W5Si3 (I4/mcm, No. 140), 0.2 at.% Si-rich by PBEsol + transition-state theory with r²SCAN vibrations (remark: the same calculation in r2SCAN missed its lab check on diffusion in compounds; leaves out a mechanism that could be faster; a lower path may exist) -> E_a of the formula-unit net-transport diffusivity (not tracer) at 300 °C, ⊥ c 4.48 eV, log10 of the mass-transport (not tracer) diffusion coefficient of whole formula units in cm²/s at 100 °C in the basal plane -64.0, log10 of the mass-transport (not tracer) diffusion coefficient of whole formula units in cm²/s at 300 °C in the basal plane -42.7, log10 of the mass-transport (not tracer) diffusion coefficient of whole formula units in cm²/s at 400 °C in the basal plane -36.9